Relaxed structures from a DFT study of Zr on Ga's site next to a vacancy of Ga in Ga2O3 (C2/m)

They can include metastable forms and reference structures, such as a clean host or a free molecule. Learned potentials proposed many of the starting structures, and made any amorphous part.

A periodic cell (Ga66O102Zr, charge +1, net moment 1 μB), relaxed in HSE06:
169
Lattice="-3.3507 -4.5598 -11.2842 -1.3888 -12.1593 5.641 -10.8679 6.0797 -5.6454" pbc="T T T"
Ga -13.514 1.476 -15.292
O -13.045 -4.633 -13.469
O -12.997 -1.512 -13.516
O -13.09 1.527 -13.518
Ga -10.196 -3.045 -12.956
Ga -10.222 -0.002 -12.958
O -9.177 -4.549 -12.656
O -9.207 -1.512 -12.688
Ga -13.435 -3.048 -12.373
Ga -13.424 -0.017 -12.352
Ga -13.274 -6.075 -12.244
O -5.399 -4.51 -11.662
O -11.519 -3.032 -11.656
O -11.535 0.027 -11.655
O -11.426 -6.099 -11.626
O -13.429 -7.64 -10.898
O -7.416 -6.072 -10.92
O -13.443 -4.568 -10.892
O -7.446 -3.027 -10.9
O -13.555 -1.483 -10.909
Ga -5.534 -3.024 -10.299
Ga -11.659 -10.646 -10.24
Ga -11.587 -7.6 -10.201
Ga -5.552 -6.117 -10.208
Ga -11.615 -4.543 -10.216
Ga -11.715 -1.516 -10.25
Ga -11.722 1.555 -10.246
O -9.706 -7.601 -9.905
O -3.641 -6.106 -9.933
O -9.732 -4.552 -9.895
O -9.816 -1.536 -9.905
O -9.823 1.58 -9.919
Ga -8.748 -9.132 -9.611
Ga -8.741 -6.07 -9.613
Ga -8.78 -3.019 -9.6
Ga -8.93 0.025 -9.594
O -12.022 -12.158 -9.097
O -11.99 -9.121 -9.079
O -5.898 -7.641 -9.052
O -11.963 -6.078 -9.061
O -5.842 -4.546 -9.104
O -12.02 -3.039 -9.068
O -5.769 -1.51 -9.099
O -12.005 0.024 -9.087
O -12.046 3.089 -9.089
O -8.242 -12.156 -7.901
O -8.351 0.016 -7.856
O -8.357 -9.125 -7.829
O -8.307 -6.06 -7.838
O -8.321 -3.014 -7.831
Zr -6.115 -12.114 -7.548
Ga -11.563 -9.107 -7.3
Ga -5.366 -7.766 -7.272
Ga -11.547 -6.072 -7.278
Ga -5.431 -4.614 -7.314
Ga -11.534 -3.032 -7.311
Ga -5.42 -1.538 -7.289
Ga -11.549 0.033 -7.319
Ga -11.573 3.084 -7.31
O -10.6 -10.649 -7.038
O -4.368 -9.193 -6.967
O -10.563 -7.597 -6.996
O -4.455 -6.134 -7.029
O -10.564 -4.549 -6.973
O -4.452 -3.068 -7.039
O -10.581 -1.499 -6.994
O -10.58 1.559 -7.027
O -10.588 4.614 -7.032
Ga -8.737 -13.737 -6.654
Ga -8.642 -7.583 -6.698
Ga -8.65 -4.546 -6.678
Ga -2.553 -3.046 -6.699
Ga -8.669 -1.501 -6.67
Ga -8.675 1.537 -6.684
Ga -8.75 -10.576 -6.628
O -4.473 -12.187 -6.198
O -6.895 -13.532 -6.034
O -6.895 -10.779 -6.023
O -12.931 -9.088 -6.036
O -6.776 -7.638 -6.006
O -12.921 -6.07 -6.017
O -6.772 -4.561 -6.007
O -6.776 -1.513 -6.014
O -6.784 1.516 -6.018
O -9.011 -12.155 -5.279
O -8.845 -9.119 -5.256
O -8.829 -6.07 -5.275
O -2.714 -4.54 -5.291
O -8.829 -3.037 -5.257
O -2.709 -1.497 -5.302
O -8.834 0 -5.27
O -8.839 3.039 -5.289
O -4.784 -12.171 -4.793
Ga -6.917 -9.143 -4.652
Ga -7.205 -12.169 -4.617
Ga -13.078 -7.557 -4.609
Ga -6.943 -6.093 -4.6
Ga -6.935 -3.048 -4.597
Ga -6.945 -0.006 -4.598
Ga -6.958 3.038 -4.606
O -4.966 -15.217 -4.475
O -5.025 -9.114 -4.261
O -11.174 -7.565 -4.27
O -5.039 -6.063 -4.272
O -5.025 -3.031 -4.281
O -5.028 -0.002 -4.296
O -11.165 1.491 -4.27
O -11.193 -4.534 -4.189
O -11.157 -1.523 -4.241
Ga -3.927 -13.773 -4.043
Ga -3.939 -10.546 -4.046
Ga -10.192 -9.085 -3.97
Ga -4.048 -7.574 -4.004
Ga -10.174 -6.057 -3.987
Ga -4.045 -4.55 -3.985
Ga -10.165 -3.03 -3.954
Ga -4.038 -1.516 -3.985
Ga -10.177 3.014 -3.98
Ga -10.167 -0.011 -3.95
O -7.203 -10.675 -3.457
O -7.276 -7.624 -3.458
O -7.283 1.512 -3.45
O -7.28 -4.561 -3.434
O -7.263 -1.529 -3.434
O -3.66 -13.666 -2.265
O -3.64 -10.671 -2.255
O -9.714 -9.102 -2.207
O -3.572 -7.612 -2.231
O -9.707 -6.058 -2.212
O -3.571 -4.567 -2.212
O -9.775 -3.005 -2.161
O -3.575 -1.518 -2.214
O -3.623 1.519 -2.208
Ga -6.826 -10.65 -1.66
Ga -6.838 -7.609 -1.686
Ga -6.773 -4.57 -1.675
Ga -6.766 -1.531 -1.671
O -5.824 -12.165 -1.407
O -5.851 -9.128 -1.376
O -5.822 -6.105 -1.386
O -5.786 -3.053 -1.372
O -11.926 -4.514 -1.27
Ga -3.949 -9.124 -1.086
Ga -10.062 -7.585 -1.053
Ga -3.92 -6.087 -1.073
Ga -3.921 -0.011 -1.056
Ga -3.921 -12.157 -1.042
Ga -9.952 -4.559 -1.027
Ga -3.879 -3.049 -1.043
O -2.035 -9.134 -0.384
O -8.164 -7.603 -0.373
O -2.025 -6.086 -0.381
O -8.101 -4.578 -0.367
O -2.033 -3.026 -0.356
O -4.095 -7.615 0.304
O -4.084 -10.604 0.369
O -10.19 -6.083 0.359
O -4.054 -4.6 0.383
Ga -2.152 -7.601 0.876
Ga -2.235 -10.55 1.121
Ga -2.211 -4.619 1.147
O -6.431 -9.12 1.37
O -6.403 -6.082 1.375
Ga -5.441 -7.609 1.58
Ga -5.447 -10.641 1.658
O -2.554 -12.094 2.212
O -2.54 -6.226 2.232
O -2.52 -8.962 2.263
Ga -2.113 -12.097 3.98

A periodic cell (Ga66O102Zr, charge +2, net moment 2 μB), relaxed in HSE06:
169
Lattice="-3.3507 -4.5598 -11.2842 -1.3888 -12.1593 5.641 -10.8679 6.0797 -5.6454" pbc="T T T"
Ga -13.443 1.559 -15.284
O -13.054 -4.577 -13.488
O -13.062 -1.465 -13.538
O -12.78 1.642 -13.512
Ga -10.102 -3.063 -13.077
Ga -10.152 -0.091 -12.998
O -9.156 -1.559 -12.68
O -9.195 -4.578 -12.625
Ga -13.382 -2.996 -12.429
Ga -13.447 -6.08 -12.314
Ga -13.349 0.034 -12.336
O -11.486 -2.99 -11.83
O -11.496 -0.003 -11.681
O -11.455 -6.092 -11.601
O -5.39 -4.551 -11.596
O -13.545 -1.516 -10.961
O -13.506 -7.517 -10.857
O -7.449 -6.085 -10.9
O -13.48 -4.625 -10.9
O -7.437 -3.037 -10.91
Ga -11.558 -4.404 -10.588
Ga -11.627 -7.773 -10.517
Ga -11.665 -1.446 -10.301
Ga -5.537 -6.061 -10.22
Ga -5.547 -3.028 -10.205
Ga -11.68 1.57 -10.195
O -9.773 1.518 -9.952
O -9.852 -7.595 -9.885
O -3.604 -6.019 -9.879
O -9.804 -4.574 -9.886
O -9.775 -1.533 -9.946
Ga -8.826 -9.12 -9.641
Ga -8.798 -6.097 -9.636
Ga -8.772 -3.04 -9.621
Ga -8.798 -0.005 -9.639
O -12.001 -3.072 -9.302
O -12.035 -9.159 -9.249
O -12.047 -12.198 -9.13
O -5.847 -7.582 -9.062
O -5.908 -4.55 -9.067
O -5.87 -1.491 -9.075
O -12.024 0.011 -9.09
O -12.012 3.081 -9.076
O -11.899 -6.382 -8.42
O -8.327 -6.149 -7.873
O -8.278 -3.048 -7.864
O -8.373 -0.043 -7.863
O -8.398 -12.112 -7.837
O -8.459 -9.079 -7.846
Ga -12.236 -9.59 -7.532
O -11.388 -6.992 -7.539
Ga -5.427 -13.683 -7.255
Ga -5.441 -10.625 -7.279
Ga -5.294 -7.569 -7.324
Ga -5.436 -4.542 -7.311
Zr -11.746 -3.316 -7.345
Ga -5.405 -1.481 -7.303
Ga -11.581 -0.039 -7.298
Ga -11.572 3.025 -7.304
O -10.745 -10.616 -7.106
O -10.659 -1.628 -7.063
O -4.463 -12.148 -6.978
O -4.402 -9.129 -7.003
O -4.363 -6.012 -7.047
O -10.452 -4.574 -6.976
O -4.444 -3.03 -7.032
O -10.598 1.489 -7.03
O -10.575 4.536 -7.001
Ga -8.645 -13.665 -6.683
Ga -8.777 -10.608 -6.685
Ga -8.415 -7.604 -6.669
Ga -8.63 -4.591 -6.717
Ga -8.697 -1.558 -6.701
Ga -8.685 1.495 -6.739
Ga -2.615 -2.953 -6.566
O -6.787 1.497 -6.057
O -6.781 -13.66 -5.976
O -6.793 -10.611 -6.005
O -12.962 -9.092 -5.965
O -6.638 -7.612 -6.018
O -6.767 -4.59 -6.023
O -6.76 -1.521 -6.021
O -13.007 -6.009 -5.808
O -8.854 -12.126 -5.3
O -8.834 -9.086 -5.34
O -8.782 -6.157 -5.333
O -2.697 -4.558 -5.293
O -8.808 -3.026 -5.273
O -8.851 -0.035 -5.313
O -8.83 3.024 -5.343
O -2.759 -1.535 -5.226
Ga -6.959 -0.032 -4.651
Ga -6.959 3.003 -4.668
Ga -6.926 -12.142 -4.604
Ga -6.877 -9.157 -4.596
Ga -13.085 -7.5 -4.582
Ga -6.889 -6.094 -4.602
Ga -6.939 -3.043 -4.623
O -11.151 -7.597 -4.421
O -4.965 -9.136 -4.251
O -4.984 -6.1 -4.265
O -5.039 -3.061 -4.258
O -11.169 -1.512 -4.252
O -11.141 1.536 -4.259
O -5 -15.185 -4.23
O -4.99 -12.122 -4.235
O -11.165 -4.528 -4.228
O -5.07 -0.005 -4.242
Ga -10.196 -6.072 -4.109
Ga -10.193 -9.107 -4.047
Ga -3.981 -7.611 -3.961
Ga -4.024 -4.565 -3.967
Ga -10.158 -3.021 -3.98
Ga -10.167 0.002 -3.988
Ga -10.155 3.07 -4.036
Ga -4.027 -13.657 -3.938
Ga -3.956 -10.63 -3.942
Ga -4.08 -1.52 -3.939
O -7.246 -7.626 -3.484
O -7.278 -4.583 -3.484
O -7.312 1.496 -3.512
O -7.284 -10.641 -3.446
O -7.288 -1.537 -3.444
O -9.737 -9.148 -2.272
O -9.736 -6.129 -2.313
O -3.546 -13.665 -2.167
O -3.364 -10.562 -2.184
O -3.494 -7.63 -2.18
O -3.574 -4.559 -2.19
O -9.717 -3.03 -2.184
O -3.618 -1.522 -2.17
O -3.615 1.524 -2.19
Ga -6.807 -10.657 -1.676
Ga -6.809 -7.616 -1.712
Ga -6.752 -4.596 -1.748
Ga -6.785 -1.545 -1.7
O -5.764 -12.137 -1.387
O -5.829 -9.129 -1.41
O -5.799 -6.113 -1.415
O -11.954 -4.558 -1.31
O -5.839 -3.067 -1.343
Ga -10.058 -4.634 -1.181
Ga -10.061 -7.636 -1.134
Ga -3.828 -12.112 -1.001
Ga -3.895 -6.086 -1.031
Ga -3.911 -3.042 -1.019
Ga -3.913 0.007 -1.025
Ga -3.985 -9.095 -0.944
O -8.156 -4.621 -0.507
O -8.166 -7.626 -0.436
O -2.037 -6.069 -0.334
O -2.028 -3.027 -0.34
O -2.142 -9.09 -0.179
O -10.199 -6.09 0.281
O -4.18 -10.581 0.381
O -4.126 -7.554 0.389
O -4.101 -4.536 0.388
Ga -8.323 -6.175 0.935
Ga -2.262 -10.667 1.145
Ga -2.232 -7.598 1.135
Ga -2.188 -4.55 1.056
O -6.445 -6.078 1.317
O -6.46 -9.112 1.366
Ga -5.48 -10.638 1.679
Ga -5.472 -7.595 1.667
O -2.553 -6.051 2.236
O -2.598 -12.152 2.334
O -2.593 -9.114 2.292
Ga -2.073 -12.17 4.059

A periodic cell (Ga66O102Zr), relaxed in HSE06:
169
Lattice="-3.3507 -4.5598 -11.2842 -1.3888 -12.1593 5.641 -10.8679 6.0797 -5.6454" pbc="T T T"
Ga -13.501 1.544 -15.29
O -13.056 -4.58 -13.483
O -13.082 -1.482 -13.54
O -13.041 1.562 -13.511
Ga -10.097 -2.997 -13.06
Ga -10.174 0.054 -12.99
O -9.179 -1.462 -12.688
O -9.203 -4.542 -12.629
Ga -13.393 -3.002 -12.418
Ga -13.387 0.04 -12.366
Ga -13.433 -6.092 -12.311
O -11.486 -2.981 -11.815
O -11.508 0.023 -11.681
O -11.466 -6.09 -11.577
O -5.403 -4.549 -11.614
O -13.551 -1.519 -10.965
O -13.533 -7.542 -10.881
O -7.452 -6.084 -10.913
O -13.49 -4.618 -10.907
O -7.445 -3.025 -10.914
Ga -11.555 -4.416 -10.574
Ga -11.667 -7.745 -10.351
Ga -11.666 -1.452 -10.313
Ga -5.558 -6.069 -10.232
Ga -5.561 -3.023 -10.21
Ga -11.68 1.554 -10.244
O -9.769 1.514 -9.953
O -9.792 -7.633 -9.943
O -3.641 -6.05 -9.927
O -9.789 -4.579 -9.886
O -9.773 -1.539 -9.948
Ga -8.785 -9.14 -9.647
Ga -8.8 -6.114 -9.629
Ga -8.771 -3.045 -9.612
Ga -8.798 -0.01 -9.637
O -11.997 -3.077 -9.301
O -12.104 -9.213 -9.198
O -12.054 -12.186 -9.116
O -5.869 -7.601 -9.079
O -5.904 -4.551 -9.072
O -5.877 -1.487 -9.067
O -12.017 -0.002 -9.099
O -12.002 3.066 -9.106
O -11.712 -6.579 -8.562
O -8.282 -6.138 -7.874
O -8.257 -3.045 -7.86
O -8.392 -0.051 -7.855
O -8.362 -12.109 -7.838
O -8.424 -9.062 -7.845
O -11.24 -7.194 -7.525
Ga -11.767 -9.097 -7.429
Zr -11.781 -3.425 -7.356
Ga -5.435 -13.693 -7.256
Ga -5.439 -10.641 -7.287
Ga -5.337 -7.591 -7.332
Ga -5.429 -4.541 -7.31
Ga -5.41 -1.481 -7.291
Ga -11.576 -0.088 -7.31
Ga -11.578 3 -7.329
O -10.639 -10.526 -7.068
O -10.684 -1.693 -7.07
O -4.459 -12.161 -6.983
O -4.416 -9.138 -7.007
O -4.419 -6.046 -7.022
O -10.417 -4.586 -6.963
O -4.452 -3.022 -7.02
O -10.608 1.462 -7.033
O -10.583 4.519 -7.028
Ga -8.664 -13.647 -6.681
Ga -8.716 -10.601 -6.677
Ga -8.427 -7.581 -6.661
Ga -8.606 -4.588 -6.716
Ga -2.564 -3.008 -6.668
Ga -8.722 -1.572 -6.695
Ga -8.696 1.489 -6.728
O -6.787 -13.657 -5.977
O -6.785 -10.61 -6.002
O -12.931 -9.103 -6.022
O -6.651 -7.619 -5.998
O -6.762 -4.58 -6.006
O -6.769 -1.512 -6.011
O -6.795 1.497 -6.05
O -13.005 -5.999 -5.826
O -8.842 -12.124 -5.287
O -8.824 -9.071 -5.324
O -8.774 -6.147 -5.316
O -2.693 -4.558 -5.287
O -8.806 -3.022 -5.263
O -2.743 -1.557 -5.269
O -8.861 -0.036 -5.307
O -8.84 3.02 -5.334
Ga -6.929 -12.142 -4.592
Ga -6.881 -9.139 -4.584
Ga -13.09 -7.519 -4.619
Ga -6.892 -6.079 -4.577
Ga -6.94 -3.033 -4.602
Ga -6.961 -0.029 -4.641
Ga -6.97 3.018 -4.65
O -11.146 -7.607 -4.437
O -5.026 -15.176 -4.268
O -5.04 -3.053 -4.255
O -5.063 -0.01 -4.257
O -11.151 1.521 -4.263
O -4.998 -12.112 -4.236
O -4.969 -9.132 -4.243
O -4.989 -6.09 -4.249
O -11.176 -4.534 -4.236
O -11.174 -1.519 -4.247
Ga -10.2 -6.074 -4.103
Ga -4.042 -13.66 -3.96
Ga -10.186 -9.114 -4.032
Ga -3.984 -7.603 -3.966
Ga -4.019 -4.555 -3.978
Ga -10.165 -3.031 -3.98
Ga -4.056 -1.522 -3.971
Ga -10.171 -0.006 -3.98
Ga -10.175 3.061 -4.036
Ga -3.953 -10.625 -3.942
O -7.248 -7.614 -3.462
O -7.283 -4.57 -3.455
O -7.303 1.505 -3.501
O -7.291 -10.632 -3.441
O -7.295 -1.522 -3.431
O -9.741 -9.149 -2.257
O -9.742 -6.12 -2.302
O -3.554 -13.658 -2.198
O -3.344 -10.553 -2.187
O -3.513 -7.626 -2.18
O -3.566 -4.557 -2.2
O -9.711 -3.035 -2.19
O -3.615 -1.511 -2.191
O -3.639 1.541 -2.192
Ga -6.816 -10.652 -1.669
Ga -6.816 -7.599 -1.687
Ga -6.789 -4.571 -1.7
Ga -6.797 -1.522 -1.678
O -5.765 -12.129 -1.394
O -5.836 -9.122 -1.405
O -5.813 -6.091 -1.394
O -5.833 -3.047 -1.368
O -11.958 -4.57 -1.334
Ga -10.071 -7.625 -1.121
Ga -10.054 -4.618 -1.142
Ga -3.823 -12.132 -1.016
Ga -3.899 -6.08 -1.041
Ga -3.914 -3.036 -1.043
Ga -3.922 0.012 -1.037
Ga -3.99 -9.092 -0.941
O -8.178 -7.619 -0.416
O -8.174 -4.598 -0.444
O -2.034 -3.038 -0.363
O -2.033 -6.089 -0.342
O -2.144 -9.093 -0.182
O -10.232 -6.104 0.288
O -4.185 -10.581 0.378
O -4.133 -7.559 0.388
O -4.084 -4.558 0.365
Ga -8.352 -6.157 0.977
Ga -2.187 -4.563 1.035
Ga -2.273 -10.677 1.143
Ga -2.234 -7.606 1.124
O -6.451 -6.079 1.348
O -6.465 -9.109 1.363
Ga -5.488 -10.636 1.673
Ga -5.473 -7.596 1.675
O -2.56 -6.061 2.229
O -2.607 -12.171 2.316
O -2.598 -9.123 2.287
Ga -2.08 -12.183 4.045

A periodic cell (Ga66O102Zr, charge +1, net moment 1 μB), relaxed in HSE06:
169
Lattice="-3.3507 -4.5598 -11.2842 -1.3888 -12.1593 5.641 -10.8679 6.0797 -5.6454" pbc="T T T"
Ga -13.539 1.514 -15.251
O -13.053 -4.558 -13.496
O -13.052 -1.517 -13.494
O -13.076 1.519 -13.484
Ga -10.168 -3.04 -12.963
Ga -10.215 -0.011 -12.931
O -9.189 -4.557 -12.654
O -9.201 -1.507 -12.654
Ga -13.383 -6.077 -12.351
Ga -13.39 -3.037 -12.342
Ga -13.419 -0.004 -12.334
O -11.504 -6.092 -11.67
O -11.511 -3.035 -11.659
O -5.396 -4.558 -11.631
O -11.542 0.007 -11.645
O -13.547 -7.595 -10.887
O -7.434 -6.085 -10.946
O -13.543 -4.585 -10.906
O -7.441 -3.033 -10.932
O -13.565 -1.52 -10.917
Ga -11.644 -7.635 -10.282
Ga -11.654 -4.519 -10.282
Ga -11.75 1.527 -10.276
Ga -11.688 -10.644 -10.236
Ga -5.559 -6.084 -10.234
Ga -5.558 -3.038 -10.231
Ga -11.686 -1.515 -10.223
O -9.699 1.563 -10.142
O -9.768 -7.601 -9.906
O -3.64 -6.091 -9.923
O -9.772 -4.562 -9.908
O -9.765 -1.504 -9.942
Ga -8.772 -6.079 -9.659
Ga -8.78 -9.133 -9.649
Ga -8.787 -3.029 -9.649
Ga -8.747 -0.01 -9.648
O -12.004 -12.146 -9.066
O -11.976 -9.12 -9.063
O -5.875 -7.616 -9.085
O -12.045 -6.083 -9.118
O -5.88 -4.56 -9.082
O -11.998 -3.045 -9.084
O -5.881 -1.513 -9.079
O -11.958 0.025 -9.092
O -12.03 2.99 -9.057
O -8.315 -9.174 -7.875
O -8.203 -6.085 -7.933
O -8.272 -3 -7.893
O -8.357 0.011 -7.877
O -8.396 -12.136 -7.835
Ga -5.427 -13.67 -7.286
Ga -5.404 -10.646 -7.314
Ga -11.623 -8.976 -7.283
Ga -5.404 -7.609 -7.315
Ga -5.416 -4.559 -7.311
Ga -11.564 -3.116 -7.3
Ga -5.433 -1.505 -7.3
Ga -11.55 -0.026 -7.303
Ga -11.557 3.023 -7.286
O -10.559 1.507 -7.053
O -4.424 -12.164 -7
O -4.419 -9.128 -7.016
O -10.485 -7.598 -6.982
O -4.44 -6.083 -7.024
O -10.48 -4.558 -7.001
O -4.451 -3.03 -7.021
O -10.584 -1.557 -7.032
O -10.574 4.559 -7.028
O -10.653 -10.598 -6.793
Ga -8.546 -7.617 -6.793
Ga -8.548 -4.537 -6.802
Ga -8.666 -13.681 -6.693
Ga -2.561 -3.034 -6.687
Ga -8.685 -1.527 -6.689
Ga -8.657 1.51 -6.702
Ga -8.602 -10.637 -6.649
O -6.776 -13.678 -6.006
O -6.74 -10.654 -6.008
O -12.955 -9.124 -6.003
O -6.743 -7.633 -6.024
O -6.756 -4.543 -6.021
O -6.79 -1.499 -6.021
O -6.78 1.532 -6.025
O -12.932 -6.085 -5.862
Zr -10.872 -6.056 -5.643
O -8.81 -6.093 -5.426
O -8.803 -12.156 -5.285
O -8.781 -9.129 -5.282
O -2.741 -4.571 -5.274
O -8.823 -3.036 -5.285
O -2.741 -1.543 -5.26
O -8.837 0.004 -5.3
O -8.828 3.044 -5.278
Ga -6.911 -12.164 -4.588
Ga -6.916 -9.124 -4.586
Ga -7.016 -6.085 -4.594
Ga -6.969 -3.039 -4.603
Ga -6.959 -0.002 -4.613
Ga -6.939 3.036 -4.597
Ga -13.196 -7.61 -4.493
O -5.028 -15.198 -4.277
O -5.009 -12.161 -4.268
O -5.016 -9.125 -4.272
O -11.254 -7.596 -4.305
O -5.075 -6.088 -4.281
O -11.262 -4.554 -4.289
O -5.068 -3.042 -4.271
O -11.144 -1.559 -4.259
O -5.06 0.006 -4.271
O -11.144 1.502 -4.289
Ga -4.045 -13.686 -3.958
Ga -4.029 -10.638 -3.97
Ga -10.117 -8.975 -4.007
Ga -4.059 -7.587 -3.989
Ga -4.095 -4.568 -3.984
Ga -10.17 -3.119 -3.982
Ga -4.092 -1.521 -3.981
Ga -10.17 -0.031 -3.988
Ga -10.178 3.026 -3.978
O -7.259 -10.647 -3.434
O -7.294 -7.608 -3.441
O -7.301 -4.566 -3.445
O -7.295 -1.514 -3.447
O -7.289 1.525 -3.448
O -3.566 -13.68 -2.193
O -3.575 -10.636 -2.198
O -9.756 -9.123 -2.23
O -3.585 -7.587 -2.219
O -9.686 -6.089 -2.164
O -3.604 -4.565 -2.217
O -9.724 -3.06 -2.198
O -3.602 -1.526 -2.216
O -3.613 1.529 -2.21
Ga -6.795 -10.647 -1.659
Ga -6.817 -7.603 -1.671
Ga -6.815 -4.561 -1.684
Ga -6.816 -1.519 -1.684
O -5.806 -12.162 -1.364
O -5.829 -9.114 -1.374
O -5.844 -6.081 -1.36
O -11.957 -4.564 -1.38
O -5.842 -3.043 -1.37
Ga -3.914 -9.108 -1.055
Ga -3.923 -6.081 -1.052
Ga -3.923 -3.044 -1.06
Ga -3.919 -0.002 -1.06
Ga -3.862 -12.154 -1.05
Ga -10.084 -7.643 -1.004
Ga -10.08 -4.526 -1.002
O -2.052 -9.109 -0.363
O -8.185 -7.582 -0.385
O -2.028 -6.077 -0.37
O -8.17 -4.585 -0.379
O -2.036 -3.047 -0.366
O -4.123 -10.616 0.373
O -4.088 -7.584 0.36
O -10.224 -6.074 0.391
O -4.086 -4.563 0.354
Ga -2.179 -7.604 1.032
Ga -2.193 -4.57 1.04
Ga -2.329 -10.61 1.154
O -6.432 -9.106 1.364
O -6.436 -6.085 1.4
Ga -5.467 -10.638 1.659
Ga -5.423 -7.599 1.653
O -2.608 -9.074 2.247
O -2.521 -6.087 2.2
O -2.667 -12.156 2.289
Ga -2.092 -12.159 4.012

A periodic cell (Ga66O102Zr, net moment 2 μB), relaxed in HSE06:
169
Lattice="-3.3507 -4.5598 -11.2842 -1.3888 -12.1593 5.641 -10.8679 6.0797 -5.6454" pbc="T T T"
Ga -13.52 1.498 -15.257
O -13.072 -4.561 -13.546
O -13.054 -1.538 -13.502
O -13.07 1.475 -13.489
Ga -10.179 -2.992 -12.951
Ga -10.163 0.086 -12.947
O -9.191 -4.514 -12.651
O -9.2 -1.464 -12.67
Ga -13.395 -6.091 -12.435
Ga -13.402 -3.055 -12.37
Ga -13.379 -0.038 -12.318
O -11.562 -6.095 -11.751
O -11.532 -3.03 -11.671
O -5.415 -4.571 -11.63
O -11.499 0.01 -11.645
O -13.597 -7.612 -10.977
O -7.346 -6.076 -11.03
O -13.582 -4.557 -10.989
O -7.452 -3.045 -10.925
O -13.564 -1.519 -10.924
Ga -11.725 -7.599 -10.292
Ga -11.722 -4.551 -10.297
Ga -11.678 -10.603 -10.215
Ga -5.535 -6.088 -10.165
Ga -5.584 -3.051 -10.23
Ga -11.667 -1.549 -10.214
Ga -11.64 1.504 -10.239
O -9.861 -7.547 -9.863
O -3.629 -6.104 -9.924
O -9.859 -4.601 -9.863
O -9.755 -1.565 -9.919
O -9.741 1.548 -9.908
Ga -8.795 -8.989 -9.627
Ga -8.806 -3.147 -9.627
Ga -8.803 -0.015 -9.633
O -11.931 -6.075 -9.152
O -12.009 -12.132 -9.083
O -12.063 -9.091 -9.075
O -5.859 -7.617 -9.068
O -5.858 -4.563 -9.056
O -12.059 -3.06 -9.075
O -5.87 -1.519 -9.085
O -11.987 -0.019 -9.083
O -12.026 2.996 -9.05
Ga -10.078 -6.071 -8.629
O -8.276 -9.101 -7.864
O -8.346 -6.077 -7.905
O -8.274 -3.05 -7.868
O -8.331 -0.03 -7.86
O -8.345 -12.116 -7.847
Ga -5.445 -13.682 -7.297
Ga -5.45 -10.649 -7.32
Ga -11.554 -8.948 -7.311
Ga -5.408 -7.609 -7.293
Ga -5.393 -4.566 -7.285
Ga -11.549 -3.206 -7.313
Ga -5.451 -1.533 -7.306
Ga -11.548 -0.081 -7.307
Ga -11.552 2.99 -7.28
O -4.455 -12.166 -7.007
O -10.591 -10.53 -7.031
O -4.443 -9.14 -7.023
O -10.501 -7.443 -7.021
O -4.418 -6.094 -7.015
O -10.498 -4.712 -7.021
O -4.419 -3.032 -7.016
O -10.585 -1.623 -7.029
O -10.575 1.464 -7.006
O -10.577 4.538 -7.031
Ga -8.686 -13.631 -6.682
Ga -8.685 -10.591 -6.695
Ga -8.541 -7.578 -6.716
Ga -8.535 -4.572 -6.715
Ga -2.519 -3.128 -6.664
Ga -8.674 -1.557 -6.706
Ga -8.661 1.489 -6.719
O -6.783 -13.674 -6.002
O -6.773 -10.646 -6.005
O -12.914 -9.106 -6.021
O -6.733 -7.6 -5.991
O -6.721 -4.552 -5.988
O -6.768 -1.517 -6.006
O -6.779 1.524 -6.015
O -12.802 -6.088 -5.842
Ga -10.786 -6.091 -5.528
O -8.835 -6.076 -5.372
O -8.839 -12.152 -5.284
O -8.809 -9.109 -5.281
O -2.691 -4.579 -5.267
O -8.798 -3.051 -5.288
O -2.702 -1.562 -5.252
O -8.822 -0.017 -5.298
O -8.827 3.03 -5.275
Ga -6.952 -12.153 -4.607
Ga -6.951 -9.113 -4.593
Ga -7.03 -6.073 -4.552
Ga -6.936 -3.027 -4.581
Ga -6.943 0.005 -4.597
Ga -6.938 3.062 -4.59
Ga -13.089 -7.629 -4.491
O -11.205 -4.634 -4.359
O -5.05 -15.237 -4.306
O -5.043 -9.092 -4.293
O -11.193 -7.556 -4.349
O -5.064 -6.068 -4.272
O -5.022 -3.031 -4.266
O -11.142 -1.591 -4.287
O -5.015 0.03 -4.285
O -11.157 1.493 -4.292
O -5.02 -12.159 -4.24
Ga -4.075 -13.721 -4.071
Ga -4.057 -10.602 -4.086
Ga -10.17 -9.026 -3.997
Ga -4.056 -7.57 -3.996
Ga -4.058 -4.566 -3.993
Ga -10.172 -3.173 -4.033
Ga -4.059 -1.504 -3.969
Ga -10.184 -0.049 -4.03
Ga -10.174 3.007 -3.983
O -7.268 -10.642 -3.439
O -7.282 -7.607 -3.423
O -7.281 -4.541 -3.426
O -7.234 -1.503 -3.43
O -7.261 1.539 -3.449
O -3.567 -13.789 -2.294
O -3.569 -10.538 -2.299
O -9.759 -3.087 -2.252
O -9.741 -9.126 -2.21
O -3.603 -7.558 -2.22
O -9.657 -6.109 -2.162
O -3.582 -4.567 -2.222
O -3.61 -1.503 -2.189
O -3.598 1.578 -2.213
Ga -6.834 -10.637 -1.666
Ga -6.814 -7.602 -1.656
Ga -6.823 -4.553 -1.658
Ga -6.791 -1.501 -1.64
O -5.833 -12.164 -1.388
O -5.823 -9.126 -1.378
O -5.84 -6.075 -1.367
O -11.983 -4.584 -1.402
O -5.833 -3.043 -1.356
Zr -3.737 -12.162 -1.138
Ga -3.928 -3.078 -1.077
Ga -3.942 0.073 -1.078
Ga -3.915 -9.035 -1.045
Ga -10.076 -7.655 -1.004
Ga -3.928 -6.062 -1.04
Ga -10.093 -4.546 -1.045
O -2.052 -9.133 -0.388
O -8.174 -7.585 -0.379
O -2.031 -6.093 -0.371
O -8.2 -4.589 -0.399
O -2.041 -3.046 -0.36
O -4.093 -10.594 0.376
O -4.088 -7.578 0.361
O -10.229 -6.086 0.373
O -4.09 -4.541 0.357
Ga -2.172 -7.613 1.023
Ga -2.204 -4.569 1.045
Ga -2.23 -10.64 1.15
O -6.417 -9.063 1.352
O -6.411 -6.003 1.366
Ga -5.452 -10.588 1.657
Ga -5.437 -7.527 1.66
O -2.563 -9.101 2.22
O -2.523 -6.097 2.187
O -2.665 -12.175 2.276
Ga -2.107 -12.19 4.007
